## Nb5Te4 (I4/m), I substituting for Te, 1 in 12
r2SCAN+SOC results
remark: doubtful: the average over energy may be far from the value at the Fermi level itself, and can even change the other way
density of states within about 0.4 eV of the Fermi energy: 0.435 states/eV per atom

## Sr4As3PF4 (Cm)
HSE results
density of states within about 0.4 eV of the Fermi energy: 0.140 states/eV per atom
energy relative to the composition-weighted average of SrAsF and SrPF in their Cmcm forms: 3.912 meV per atom